Computed values

Formula	Symmetry	System	Method	Remark	Work function [eV]
rhombohedral Ni2CuSn4	R-3m	(10-11) facet, 7.1 Å film	DFT-LDA	-	4.41
cubic Mn3Co	Fm-3m	(110) facet, 6.0 Å film	HSE	-	3.99
rhombohedral BaPdCuGa	R3m	(11-20) facet, 4.4 Å film	WC	-	3.12
Ag3Sn	I4/mmm	(100) surface, 4.2 Å film	HSE	doubtful: the k-mesh, or the interpolation on it, may be too coarse	4.26
hexagonal Zr2NiP2	P63/mmc	(11-20) facet, 7.5 Å film	HSE	-	3.79
orthorhombic Sc4ZrN5	Immm	(010) facet, 8.9 Å film	GGA-PBEsol	doubtful	2.65
rhombohedral Pt2NiSi4	R-3m	(10-11) facet, 9.7 Å film	r²SCAN	-	4.87
tetragonal V4W3Mn	P4/mmm	(110) facet, 4.2 Å film	DFT-LDA	-	4.52